Calculated properties

According to HSE06 hybrid DFT, a (0001)-oriented La2Se3 surface (space group R-3c) (film thickness 6.5 Å) has an ionization energy of 4.84 eV. At the AM05 level, HfNi4Si2 (space group P42/mnm) shows a density of states N(E) averaged over approximately E_F ± 0.4 eV of 0.749 states/eV per atom.